Calculations on the band of the O-H stretch of weakly hydrogen-bonded OH bonded to Si (the lower in wavenumber of 2 such; one mode per cell) at the reacting site before the step O-H* + BCl3 → O-BCl2* + HCl on alpha-cristobalite SiO2 (101) surface carrying 4.9 × 10¹⁴ single silanols/cm² (1.6 nm² surface cell) with PBEsol yield a ⟨d⟩ of the stretching bonds of 0.984 Å.
Calculations on the band of the symmetric Si-Cl stretch of Cl bonded to Si (mixed with the Ge-Si stretch of Si bonded to three Cl and Ge; one mode per cell) at the reacting site after the step SiCl2(g) + Cl* → SiCl3* (at a surface Ge atom next to Si) on Cl:Si(001)-2×1 (2.4 nm² surface cell) with r2SCAN+rVV10 (remark: the product may have lower forms) yield a ⟨d⟩ of the stretching bonds of 2.036 Å, a Cartesian harmonic force constant k coupling the two atoms along their bond of 15.2 eV/Å² and an assigned motion's contribution to the vibrational band of 71 %.